r²SCAN+U predicts that MoCrFe2O6 (R3) has a density of 5.61 g/cm³.
r²SCAN gives PaBC (I4_1/amd) a formation energy of -0.69 eV/atom.
r²SCAN+rVV10 gives baddeleyite-type LuOF a density of 8.83 g/cm³, an energy above competing phases of -14 meV/atom and a cohesive energy of 6.97 eV/atom.
r²SCAN+U predicts that Mn2AgO4 (P2/m) (remark: the magnetic order is undecided) has a magnetic moment of 1.00 μB/atom.
PBE gives Mn2Li11O7 (P1) a density of 2.51 g/cm³, an energy above competing phases of 126 meV/atom and a cohesive energy of 4.00 eV/atom.
r²SCAN+rVV10 predicts that Bi2SrRa2 (P-3m1) has a formation energy of -0.99 eV/atom.
r²SCAN+U+V (U and V by linear response) predicts that Li4Fe3VO8 (R-3m) (element: Fe) has a largest moment of an atom by r2SCAN+U+V of 4.03 μB.
r²SCAN+U+rVV10 gives MnCs2I4 (P2_1/m) a magnetic moment of 0.00 μB/atom.
r²SCAN+rVV10 gives LiGeCl3 (P2_13) a magnetic moment of 0.00 μB/atom.
r²SCAN gives MnLuSi2 (I4_1/amd) a largest atomic moment of 2.34 μB, a magnetisation of 0.39 T, a size of the spin polarisation at Fermi level of 7 % and a lead of parallel spins over the best other order of 0.0 meV per magnetic atom.
r²SCAN+rVV10 predicts that TaI4 (C2/m) has a magnetic moment of 0.00 μB/atom.
PBEsol+DMFT at 600 K with a fixed double counting predicts that LiCo3Rh4 (P4/mmm) (double counting: fixed, kelvin: 600) has a magnetic ions' share of the states at the poorer edge of the gap by DMFT, taken as 0 if there is no gap or a wide band sets it of 0.0 %.
r²SCAN gives Nb2Hf2Mg3S8 (Cm) a formation energy of -1.53 eV/atom.
PBE force theorem gives Cr5KSe8 (P2/m) (transition: Curie) a Curie-Weiss temperature by the force theorem of 186 K, a magnon bandwidth by the force theorem of 68 meV and a spin-wave stiffness by the force theorem of 42 meV Å².
r²SCAN gives Ti2CdPbO6 (P-3) a formation energy of -2.53 eV/atom.
r²SCAN gives Au2AgCa3P3 (P6_3/mmc) a volume of 20.8 Å³/atom.